First-principles data

Within B3LYP-D4/C-PCM, the intermediate in the aqueous oxidation of the In-As bond of In(OH)2(H2O)-AsH2 (a cluster model of InAs) by H2O2 (2 further explicit waters, etchant at 1 mol/L, multistep oxidation; at this point: with the bond whole and a new group other than water on the metal) is found to have an interatomic distance r(In-As) for the bond to the departing group of 2.591 Å.